Calculated properties

Q: What does r2SCAN+rVV10 give for Ag substitutional at the Se site of freestanding single-layer 2H-WSe₂?
A: The preferred charge state when the Fermi level lies at the middle of the band gap is 0.00 e.